Computed values

formula, symmetry, system, observed, theory, result
CsLiH2, Fd-3m, -, -, DFT (r2SCAN), density ρ 3.16 g/cm³; decomposition energy (negative if stable) 41 meV/atom; cohesive energy per atom 2.06 eV per atom
rhombohedral FeHf₂Te₂, "R3m, #160", -, -, r2SCAN+rVV10, density ρ 9.04 g/cm³; cohesive energy per atom 4.89 eV per atom; DOS at the Fermi level 0.33 per eV per atom
tetragonal AuTh₂, "I4/mcm, #140", -, -, DFT (r2SCAN), density ρ 13.08 g/cm³; decomposition energy (negative if stable) -13 meV/atom; cohesive energy per atom 5.56 eV per atom; DOS at the Fermi level 1.14 per eV per atom
TiVN2, R-3m, no spin, -, DFT (r2SCAN), density ρ 5.83 g/cm³; cohesive energy per atom 6.29 eV per atom; DOS at the Fermi level 0.539 per eV per atom
phenakite (beryllium silicate), -, -, "density 3 g/cm³ (phenakite, natural, approximate)", DFT (r2SCAN), density ρ 2.97 g/cm³; decomposition energy (negative if stable) -15 meV/atom; cohesive energy per atom 6.39 eV per atom
orthorhombic sodium molybdate, "Cmcm, #63", -, "Na2MoO4 (cubic, H1_1 type, Fd-3m): density 3.6 g/cm³", DFT (PBEsol), density ρ 3.25 g/cm³
TmAuSi, P-6m2, -, -, DFT (r2SCAN), density ρ 11.31 g/cm³; decomposition energy (negative if stable) -14 meV/atom; DOS at the Fermi level 0.17 per eV per atom
trigonal I₄MgSn, "P-31m, #162", -, -, r2SCAN+rVV10, density ρ 4.79 g/cm³; decomposition energy (negative if stable) 11 meV/atom; cohesive energy per atom 2.71 eV per atom
monoclinic As₂BeCaZn, "P2/m, #10", -, -, r2SCAN+rVV10, density ρ 4.61 g/cm³; decomposition energy (negative if stable) 22 meV/atom; cohesive energy per atom 3.55 eV per atom
α-uranium(VI) oxide, "P-3m1, #164", -, "density 7.3 g/cm³ (α, hexagonal)", r2SCAN+rVV10, density ρ 9.37 g/cm³; decomposition energy (negative if stable) 39 meV/atom; cohesive energy per atom 6.84 eV per atom
tetragonal barium hydride iodide, "P4/nmm, #129", -, "density 4.8 g/cm³ (PbClF type, 298 K)", DFT (r2SCAN), density ρ 5.01 g/cm³; decomposition energy (negative if stable) -45 meV/atom; cohesive energy per atom 3.32 eV per atom
SrCu4As2, R-3m, -, -, DFT (PBE), density ρ 6.75 g/cm³; decomposition energy (negative if stable) 34 meV/atom; cohesive energy per atom 3.44 eV per atom; DOS at the Fermi level 0.23 per eV per atom
orthorhombic B₄Ir₅La₂, "Fmmm, #69", -, -, DFT (r2SCAN), density ρ 13.37 g/cm³; decomposition energy (negative if stable) -15 meV/atom; cohesive energy per atom 7.01 eV per atom; DOS at the Fermi level 0.26 per eV per atom
rucklidgeite (Bi₂PbTe₄), -, -, "density 7.93 g/cm³ (trigonal, X-ray density)", vdW-DF3-opt2, density ρ 7.86 g/cm³; decomposition energy (negative if stable) -9 meV/atom
tetragonal Bi₂CePd, "P4/nmm, #129", -, -, DFT (r2SCAN), density ρ 10.32 g/cm³; decomposition energy (negative if stable) 22 meV/atom; cohesive energy per atom 3.91 eV per atom; DOS at the Fermi level 0.69 per eV per atom
trigonal CsPd₃Tl₂, "P-3m1, #164", -, -, r2SCAN+rVV10, density ρ 9.04 g/cm³; decomposition energy (negative if stable) 73 meV/atom; cohesive energy per atom 3.31 eV per atom; DOS at the Fermi level 0.56 per eV per atom
tetragonal Cu₂HfSi₂, "I4/mmm, #139", -, -, DFT (r2SCAN), density ρ 8.57 g/cm³; decomposition energy (negative if stable) 16 meV/atom; cohesive energy per atom 5.09 eV per atom; DOS at the Fermi level 0.21 per eV per atom
Gd2Pt8P, Amm2, -, -, DFT (r2SCAN), density ρ 15.98 g/cm³; decomposition energy (negative if stable) -50 meV/atom; cohesive energy per atom 6.12 eV per atom; DOS at the Fermi level 0.37 per eV per atom
orthorhombic O₇Po₂S, "Pmn2₁, #31", -, -, DFT (r2SCAN), density ρ 6.68 g/cm³; decomposition energy (negative if stable) -64 meV/atom; cohesive energy per atom 3.99 eV per atom
tetragonal Pt₅Sb₂Si, "I4/mcm, #140", -, -, DFT (r2SCAN), density ρ 13.87 g/cm³; decomposition energy (negative if stable) 308 meV/atom; cohesive energy per atom 4.99 eV per atom; DOS at the Fermi level 0.32 per eV per atom
tetragonal CdS₄SnSr, "I-4, #82", -, CdS4SnSr (orthorhombic): density 4.128 g/cm³ (calculated from X-ray cell), r2SCAN+rVV10, density ρ 4.13 g/cm³; decomposition energy (negative if stable) 50 meV/atom; cohesive energy per atom 3.85 eV per atom
rhombohedral Br₂CZr₂, "R-3m, #166", -, -, rev-vdW-DF2, density ρ 5.87 g/cm³; decomposition energy (negative if stable) -106 meV/atom; DOS at the Fermi level 0.26 per eV per atom
trigonal InPt₂Sn₂, "P-3m1, #164", -, -, DFT (r2SCAN), density ρ 11.46 g/cm³; decomposition energy (negative if stable) 156 meV/atom; cohesive energy per atom 4.48 eV per atom; DOS at the Fermi level 0.33 per eV per atom
orthorhombic potassium hydrogen difluoride, "Pnnm, #58", -, KHF2 (I4/mcm): density 2.37 g/cm³, r2SCAN+rVV10, density ρ 2.06 g/cm³; cohesive energy per atom 3.69 eV per atom